Calculated properties

With transition-state theory on r²SCAN+rVV10, we obtain for H2 adsorbed on amorphous SiO2 with 4.1 OH per nm², carrying the product of O-H* + MoCp2H2 → O-MoH(C5H5)2* + H2 (1.45 nm² cell) (remark: not checked against measurements; one patch of a glass that a learned potential made; the precursor's own reaction is doubtful; the slab has a lower form) an Arrhenius activation energy for molecular desorption (250 °C) of 0.04 eV, a log10 of the frequency factor for molecular desorption in s⁻¹ at 250 °C of 13.1, a decadic logarithm of the molecular desorption rate constant in s⁻¹ at 150 °C of 12.6, a decadic logarithm of the molecular desorption rate constant in s⁻¹ at 250 °C of 12.7, a decadic logarithm of the molecular desorption rate constant in s⁻¹ at 350 °C of 12.7 and a decadic logarithm of the molecular desorption rate constant in s⁻¹ at 450 °C of 12.8.
With transition-state theory on optB88-vdW//r²SCAN+rVV10, we obtain for bis(ethylcyclopentadienyl)ruthenium adsorbed on Ru(0001) with a (2×2) overlayer of 0.25 ML O in hcp hollow sites (1.01 nm² cell) (remark: not checked against measurements; crowded by its periodic images) an Arrhenius activation energy for molecular desorption (250 °C) of 1.34 eV, a decadic logarithm of the molecular desorption rate constant in s⁻¹ at 150 °C of 1.9, a decadic logarithm of the molecular desorption rate constant in s⁻¹ at 250 °C of 5.0, a decadic logarithm of the molecular desorption rate constant in s⁻¹ at 350 °C of 7.0 and a decadic logarithm of the molecular desorption rate constant in s⁻¹ at 450 °C of 8.5.
Calculations on tris(dimethylamino)(methyl)silane adsorbed on a-Si₃N₄ with 4.3 NH₂/nm² and 4.3 NH/nm² (1.16 nm² cell) with transition-state theory on optB88-vdW//r²SCAN+rVV10 (remark: not checked against measurements; one patch of a glass that a learned potential made; the slab has a lower form) yield an Arrhenius activation energy for molecular desorption (250 °C) of 0.84 eV, a decadic logarithm of the molecular desorption rate constant in s⁻¹ at 150 °C of 8.4, a decadic logarithm of the molecular desorption rate constant in s⁻¹ at 250 °C of 10.4, a decadic logarithm of the molecular desorption rate constant in s⁻¹ at 350 °C of 11.6 and a decadic logarithm of the molecular desorption rate constant in s⁻¹ at 450 °C of 12.5.
Calculations on MoO2Cl2 adsorbed on a full inhibitor layer of pivalic acid (bound by tBuCOOH + OH* → C5H9O2* + H2O; 3.6 per nm²), less one molecule per cell, on non-crystalline Al₂O₃ with 7.2 surface OH groups per square nanometer (1.11 nm² cell) with transition-state theory on ωB97M-V//r²SCAN+rVV10 (remark: not checked against measurements; one patch of a glass that a learned potential made; the slab has a lower form; with estimated vibrations) yield an Arrhenius activation energy for molecular desorption (400 °C) of 0.97 eV, a decadic logarithm of the molecular desorption rate constant in s⁻¹ at 250 °C of 7.9, a decadic logarithm of the molecular desorption rate constant in s⁻¹ at 400 °C of 10.0 and a decadic logarithm of the molecular desorption rate constant in s⁻¹ at 550 °C of 11.3.
With transition-state theory on optB88-vdW//r²SCAN+rVV10, we obtain for (diisopropylamino)silane adsorbed on bare (110) face of tungsten (1.13 nm² cell) (remark: not checked against measurements) an Arrhenius activation energy for molecular desorption (250 °C) of 2.98 eV, a decadic logarithm of the molecular desorption rate constant in s⁻¹ at 150 °C of -16.5, a decadic logarithm of the molecular desorption rate constant in s⁻¹ at 250 °C of -9.7, a decadic logarithm of the molecular desorption rate constant in s⁻¹ at 350 °C of -5.1 and a decadic logarithm of the molecular desorption rate constant in s⁻¹ at 450 °C of -1.8.